{"formula": "bare amorphous InGaZnO4", "case": "N atom (in C8H24N4Ta; bonded to 2 C and Ta, and to Ga of the surface) of the adsorbed product of the step Ta(NMe2)5 → Ta(NMe2)4* + NMe2*, coverage 0.86 per nm²", "xc": "HSE06 ΔSCF on r2SCAN+rVV10 geometries", "remark": "not checked against measurements; one small patch, and a learned potential made the glass; the product may have lower forms", "core-level N 1s binding-energy shift (relative to N bonded to 2 C and Ta in gaseous Ta(NMe2)5, the mean over its unlike such atoms) [eV]": 1.55}